rhombohedral HfZrCN (R3m, no. 160) was studied in DFT-r2SCAN, where its volume equals 12.3 Å³ per atom.
Within DFT-HSE06, a neutral missing oxygen atom (v_O) in orthorhombic La4Ga6O15 (Ima2, no. 46) is found to have a change of the net moment by a vacancy of 0.00 μB.
Ag16Cd7TiSi8O32 (P1) was studied in DFT-r2SCAN, where its density equals 6.25 g/cm³, its energy above competing phases equals 94 meV/atom and its cohesive energy equals 4.46 eV/atom.
Within r2SCAN+rVV10, monoclinic Ge5TeSe4 (Cm, no. 8) is found to have a shear modulus of 25 GPa and a Young's modulus of 61 GPa.